Simulation summary

When an O-on-C substitution (OC) in 4H-SiC in P6_3mc (on the quasi-cubic site of C, net spin 1 μB at charge +1 and 0 μB at charge 0, in a metastable form at charge +1) is calculated with HISS (remark: such barriers missed their lab check, and real ones can be far lower), the classical thermal barrier for hole capture from the 1D configuration-coordinate model, starting charge state 0 is 0.26 eV. We ran DFT (r2SCAN) on a Sc interstitial defect (Sc_{i}) in diamond cubic Si (net spin 0 μB at charge +3 and 1 μB at charge +2) (remark: one charge would lose its carrier to a band; from an extrapolated curve; such barriers missed their lab check, and real ones can be far lower) and found that its classical thermal barrier for hole capture from the 1D configuration-coordinate model, starting charge state +2 is 0.11 eV.